DFT results

[r2SCAN meta-GGA] orthorhombic Ti4Ru3Pt [Pmmm]: mean interband ε″ (800–2500 nm) = 31
[r2SCAN meta-GGA] MnPd3Sn [C2/c]: Mn-site Vzz = -0.50 ×10²¹ V/m², EFG asymmetry parameter η at the Mn site = 0.64, Mn NQCC (absolute value) = 3.99 MHz, highest-frequency Mn NQR line = 1.12 MHz, Sn-site Vzz = 2.63 ×10²¹ V/m², EFG asymmetry parameter η at the Sn site = 0.48